Simulation summary

PBE0-D3(BJ)/SMD//B3LYP-D4 with no outer waters gives the aqueous conversion of [TaOCl(OH)3(H2O)]⁻ (distorted octahedral, singlet) to [TaOCl(OH)3]⁻ (square pyramidal, singlet) (mass-balanced with liquid-phase water) (remark: not checked against measurements) a standard Gibbs free energy change at 25 °C of -3.2 kJ/mol. LC-ωPBE-D3(BJ)/SMD//B3LYP-D4 with no outer waters gives the aqueous conversion of [Co(SO4)(H2O)5]⁺ (octahedral, singlet, ligand bound by 1 sulfuryl O) to [Co(SO4)(H2O)4]⁺ (octahedral, singlet, ligand bound by 2 sulfuryl O) (balanced by liquid water; ligand, in any protonation state: sulfate) (remark: not checked against measurements) a standard Gibbs free energy change at 25 °C of -3.2 kJ/mol. ωB97M-V/SMD//B3LYP-D4 with no outer waters predicts that the aqueous conversion of [In(C7H5O3)(OH)(H2O)4]⁺ (octahedral, singlet, ligand bound by 1 carboxyl O, protonated at phenolic O) to [In(C7H5O3)(OH)(H2O)3]⁺ (octahedral, singlet, ligand bound by 2 carboxyl O, protonated at phenolic O) (balanced by liquid water; ligand, in any protonation state: salicylate) (remark: not checked against measurements) has a standard Gibbs free energy change at 25 °C of -0.3 kJ/mol. r2SCAN-D4/SMD//B3LYP-D4 with no outer waters gives the aqueous conversion of [Ce(C3H3O4)(OH)(H2O)6]²⁺ (square antiprismatic, singlet, ligand bound by 1 carboxyl O, protonated at carboxyl O) to [Ce(C3H3O4)(OH)(H2O)5]²⁺ (pentagonal bipyramidal, singlet, ligand bound by 1 carboxyl O, protonated at carboxyl O) (balanced by liquid water; ligand, in any protonation state: malonate) (remark: not checked against measurements) a standard Gibbs free energy change at 25 °C of 15.8 kJ/mol.